Mg3Hf2O7 (space group Cmc21) by GGA-PBEsol -> electron effective mass 0.41 m_e
Ga3Al2As3Sb2 (space group I-4m2), uniaxial strain ε = -0.75% along [110] by GGA-PBE -> cell volume per atom 26.1 Å³ per atom